Computed values

r²SCAN+rVV10 run on triclinic C15H13N5O in P-1, no. 2 finished: electron effective mass along a = 4.3 m_e
r²SCAN run on rhombohedral Tl2Li5 in R-3m, no. 166 finished: modulus of elasticity in shear = 16.7 GPa, E = 41.3 GPa, Poisson's ratio = 0.24, mass density = 5.68 g/cm³, bulk modulus under hydrostatic loading = 26.3 GPa, universal anisotropy factor A_U = 3.9
r²SCAN run on monoclinic Sn8Au2Pt in C2/m, no. 12 finished: C44 = 34.7 GPa, C55 = 28.9 GPa, C66 = 17.1 GPa, C15 = -20.4 GPa, C25 = 8.8 GPa, C35 = 3.2 GPa
HSE run on triclinic Mn3OF5 in P-1, no. 2 finished: calculated band gap in one spin channel = 6.34 eV
r²SCAN run on monoclinic AuPt3Ba6 in P2_1/m, no. 11 finished: E_f = -0.75 eV/atom
r²SCAN run on cubic Al4ZrY in F-43m, no. 216 finished: mean Bader charge on yttrium atoms = 1.39 e, mean Bader charge on zirconium atoms = 0.95 e, mean Bader charge on aluminum atoms = -0.58 e
r²SCAN run on tetragonal Ni4HoAs2 in P4_2/mnm, no. 136 finished: number of electrons in occupied 5d states per Ho atom = 2.4, number of electrons in occupied 3d states per Ni atom = 8.9, band center ε_3d − E_F of occupied Ni states = -1.99 eV, number of electrons in occupied 4s states per As atom = 1.5, band center ε_4s − E_F of occupied As states = -12.54 eV, number of electrons in occupied 4p states per As atom = 3.8
r²SCAN run on La2WO6 in C2/c finished: number of electrons in occupied 2p states per O atom = 4.8, band center ε_2p − E_VBM of occupied O states = -2.32 eV